Simulation summary

As measured, Au (Fm-3m) has a mean surface energy of 1.4 J/m² (solid-vapor). Within DFT (PBE), a (311) slab of gold (Au) (11.1 Å slab) (remark: doubtful: it includes the strain energy of another functional's geometry) is found to have a surface energy of 0.92 J/m². The (110) surface of HfSiO4 [I41/amd] (4.7 Å film) was studied in DFT (LDA) (remark: doubtful: it includes the strain energy of another functional's geometry), where its surface energy equals 1.74 J/m². Within DFT (PBEsol), 3C-aluminium nitride (110) (9.3 Å slab) (remark: doubtful: it includes the strain energy of another functional's geometry) is found to have a surface energy of 2.39 J/m². TiNbAlC (11-20) [P-6m2] (7.6 Å slab) was studied in DFT (PBEsol), where its surface energy equals 2.82 J/m².